{"compound": "Ba3InS4Cl", "space_group": "I4/mcm", "method": "r2SCAN+rVV10", "normalized first moment of the occupied S 3p projected density of states about the VBM [eV]": -1.21, "Cl 3p electron count per atom (filled states)": 5.8, "normalized first moment of the occupied Cl 3p projected density of states about the VBM [eV]": -2.96}
{"compound": "beta-cesium monoantimonide", "method": "r2SCAN+rVV10", "Cs 5p electron count per atom (filled states)": 6.0, "normalized first moment of the occupied Cs 5p projected density of states about the VBM [eV]": -9.77, "Sb 5s electron count per atom (filled states)": 1.7, "normalized first moment of the occupied Sb 5s projected density of states about the VBM [eV]": -8.73, "Sb 5p electron count per atom (filled states)": 3.9, "normalized first moment of the occupied Sb 5p projected density of states about the VBM [eV]": -1.85}